| Formula | System | Theory | Remark | Result |
|---|---|---|---|---|
| non-crystalline InGaZnO₄ carrying 6.9 OH per nm² of surface | C atom (in C8H19N2OW; bonded to 3 H and C; one of 6 alike) of the adsorbed product of the step O-W(NtBu)2(NMe2)* + H2O → O-W(NtBu)2(OH)* + HNMe2 (earlier: W(NtBu)2(NMe2)2 binds at O-H and loses NMe2 as HNMe2), surface concentration Γ = 0.86 nm⁻² | r2SCAN ΔSCF on r2SCAN+rVV10 geometries | its lab check passed, but had no case like this; one small patch, and a learned potential made the glass; the surface is metastable, as it has a lower form; the product may have lower forms | C 1s binding energy (referenced to the vacuum level of the adsorbate-free surface, calibrated to one measured line) 289.54 eV |
| bare AlN(10-10) surface | C atom (in C3H8N; bonded to 3 H and N) of reacted Hf(NEtMe)4 (split into C9H24HfN3 (on Al and N) and C3H8N (on Al)), surface concentration Γ = 0.59 nm⁻² | PBEsol ΔSCF on r2SCAN+rVV10 geometries | its lab check passed, but had no case like this; other products may be lower | C 1s binding energy (referenced to the vacuum level of the adsorbate-free surface, calibrated to one measured line) 290.29 eV |
| hydroxylated monoclinic HfO2(001), with 7.6 bridging OH per nm² | C atom (bonded to 2 O, and to O of the surface) of intact adsorbed CO2, coverage 0.95 per nm² | PBEsol ΔSCF on r2SCAN+rVV10 geometries | its lab check passed, but had no case like this; a bond of the surface opens | C 1s binding energy (referenced to the vacuum level of the adsorbate-free surface, calibrated to one measured line) 294.05 eV |
| α-cristobalite SiO2(101) with 4.9 single silanols per nm² | C atom (in C4H12NO3Si; bonded to 3 H and C; one of 2 alike) of the adsorbed product of the step O-SiH2(NEt2)* + O3 → O-SiH(NEt2)(OOOH)* (earlier: SiH2(NEt2)2 binds at O-H and loses NEt2 as HNEt2), coverage 0.61 per nm² | r2SCAN ΔSCF on r2SCAN+rVV10 geometries | its lab check passed, but had no case like this; the product may have lower forms | C 1s binding energy (referenced to the vacuum level of the adsorbate-free surface, calibrated to one measured line) 290.23 eV |
| O-precovered Ru(0001) (0.25 ML, hcp sites, 2×2) | C atom (in CH3Zn; bonded to 3 H and Zn) of reacted ZnMe2 (split into CH3Zn (on Ru) and CH3 (on Ru)), surface concentration Γ = 0.99 nm⁻² | PBEsol ΔSCF on r2SCAN+rVV10 geometries | its lab check passed, but had no case like this; other products may be lower | binding energy of the C 1s photoemission line (zero at the Fermi level, calibrated using one measured line) 282.97 eV |
| bare β-Si3N4(10-10) | C atom (bonded to 3 H and N; one of 2 alike) of intact adsorbed HNMe2, coverage 0.76 per nm² | r2SCAN ΔSCF on r2SCAN+rVV10 geometries | its lab check passed, but had no case like this; a bond of the surface opens | C 1s binding energy (referenced to the vacuum level of the adsorbate-free surface, calibrated to one measured line) 292.75 eV |
| hydroxylated wurtzite ZnO(10-10), with 3.0 terminal OH, 3.0 bridging OH and 3.0 H2O per nm² | C atom (in C2H5S; bonded to 3 H and C) of reacted EtSH (split into C2H5S (on Zn) and H2O (with OH from the slab, with no bond to the surface)), coverage 0.75 per nm² | HSE06 ΔSCF on r2SCAN+rVV10 geometries | its lab check passed, but had no case like this; other products may be lower | C 1s binding energy (referenced to the vacuum level of the adsorbate-free surface, calibrated to one measured line) 289.31 eV |
| clean (111) surface of copper | C atom (in C5O5W; bonded to O and W, and to Cu of the surface; one of 2 alike) of the adsorbed product of the step W(CO)6 → W(CO)5* + CO*, surface concentration Γ = 1.14 nm⁻² | r2SCAN ΔSCF on r2SCAN+rVV10 geometries | its lab check passed, but had no case like this; the product may have lower forms | binding energy of the C 1s photoemission line (zero at the Fermi level, calibrated using one measured line) 285.97 eV |
| hydroxylated alpha-phase Al₂O₃ (0001) with 15.3 × 10¹⁴ bridging OH groups per cm² | C atom (in a molecule with no bond to the surface; bonded to 3 H and Si; one of 3 alike) of intact adsorbed trimethyl(pyrrolidino)silane, surface concentration Γ = 0.73 nm⁻² | HSE06 ΔSCF on r2SCAN+rVV10 geometries | its lab check passed, but had no case like this | C 1s binding energy (referenced to the vacuum level of the adsorbate-free surface, calibrated to one measured line) 288.80 eV |
| clean (110) surface of tungsten | C atom (in CH3; bonded to 3 H, and to 3 W of the surface; one of 3 alike) of the adsorbed product of the step AlMe* → Al* + Me* (earlier: AlMe3 monomer dissociates at its bond to Me, then the fragment gives Me to the face), surface concentration Γ = 0.88 nm⁻² | RPBE ΔSCF on r2SCAN+rVV10 geometries | its lab check passed, but had no case like this; the product may have lower forms | binding energy of the C 1s photoemission line (zero at the Fermi level, calibrated using one measured line) 284.48 eV |
| hydroxylated m-ZrO₂(-111) at a bridging OH coverage of 4.5 nm⁻² | C atom (bonded to H, 2 C and Hf; C-C 1.46 Å, C-Hf 2.42 Å) of intact adsorbed HfCp2Cl2, surface concentration Γ = 0.75 nm⁻² | PBEsol ΔSCF on r2SCAN+rVV10 geometries | its lab check passed, but had no case like this; partly dissociated, with a bond stretched by over 18%; at best metastable, as a reacted form is lower; a bond of the surface opens | C 1s binding energy (referenced to the vacuum level of the adsorbate-free surface, calibrated to one measured line) 288.25 eV |
| half-monolayer (2×1) phase of O in triply coordinated sites on Mo(110) | C atom (in C12H10Co2O6; bonded to 3 C and Co) of reacted dicobalt hexacarbonyl tert-butylacetylene (rearranged), surface concentration Γ = 0.55 nm⁻² | RPBE ΔSCF on r2SCAN+rVV10 geometries | its lab check passed, but had no case like this; other products may be lower | binding energy of the C 1s photoemission line (zero at the Fermi level, calibrated using one measured line) 284.50 eV |
| TiO₂(001) (anatase, hydroxylated, terminal OH at 4.7 nm⁻²) | C atom (in C7H20NSi, which has no bond to the surface; bonded to 3 H and C; 4.3 Å above the adsorbate-free surface's top heavy atom) of reacted SiMe3(NEt2) (turned into C7H20NSi (with H from the slab, with no bond to the surface)), surface concentration Γ = 0.78 nm⁻² | HSE06 ΔSCF on r2SCAN+rVV10 geometries | its lab check passed, but had no case like this; the real surface's full reconstruction is left out; other products may be lower | C 1s binding energy (referenced to the vacuum level of the adsorbate-free surface, calibrated to one measured line) 291.75 eV |
| Ir(111)-(2×2)-O (θ = 1/4, fcc sites) | C atom (bonded to 3 H and C) of intact adsorbed HNEtMe, surface concentration Γ = 0.98 nm⁻² | PBEsol ΔSCF on r2SCAN+rVV10 geometries | its lab check passed, but had no case like this; the hole is probably overscreened in this small cell | binding energy of the C 1s photoemission line (zero at the Fermi level, calibrated using one measured line) 285.02 eV |
| unpassivated Si(111) surface in the 2×2 adatom–rest-atom structure | C atom (bonded to H, C and N; one of 2 alike) of intact adsorbed pyridine, surface concentration Γ = 0.65 nm⁻² | PBEsol ΔSCF on r2SCAN+rVV10 geometries | the real surface's full reconstruction is left out; less sure, as electrons probably drifted into a level that the hole pulls down | C 1s binding energy (referenced to the vacuum level of the adsorbate-free surface, calibrated to one measured line) 289.67 eV |